Formula	System	Theory	Remark	Result
isolated Rh atom on bare Ge(100) with tilted surface dimers in p(2×2) order	any adsorbate–surface reaction included	HSE06+D3(BJ)//r²SCAN+rVV10	the same calculation in r2SCAN+rVV10 missed its lab check; an atom lies within the surface; it reacts with the surface, and a lower structure may well be missing	adsorption energy relative to the isolated gas-phase atom (positive = exothermic) 4.22 eV
Cl-covered Si(001)-2×1, strained by −3.0% in its plane	reaction H2(g) + Cl* → H* + HCl(g) (exchange with a surface group; the two bonds swap partners) at a surface Si atom, lateral cell area of 2.22 nm²	RPBE//r²SCAN+rVV10	not checked against measurements	adsorption energy prior to reaction, negative for binding 0.00 eV; reaction energy from separated reactants to separated products 0.42 eV; energy change from separated reactants to products still adsorbed on the surface 0.44 eV; E_des of the gaseous product -0.03 eV